{"compound": "SnCdO2", "space_group": "P4mm, tetragonal", "system": "lattice parameters set to SnZnO2 values", "method": "LDA+U", "hole effective mass (harmonic mean over directions) [m₀]": 0.653}
{"compound": "Co3Pt2Pd", "space_group": "P4/mmm", "system": "-1.6% uniaxial strain along [110]", "method": "PBEsol", "a [Å]": 2.639, "length of lattice vector c [Å]": 11.03, "ρ_calc [g/cm³]": 14.57, "average nearest-neighbor distance [Å]": 2.601, "shortest Co–neighbor distance in the first coordination shell [Å]": 2.599, "longest Co bond length in the first coordination shell [Å]": 2.640}